Calculated properties

At the RPBE on rescaled r2SCAN geometries level, the Mg_Ru-O_i pair in ruthenium (Ru) (space group P63/mmc) (96-site supercell, 1.84 Å apart, sharing no host neighbours, O beside 3 Ru) (remark: not checked against measurements) shows a binding energy (positive if they attract) of 0.787 eV.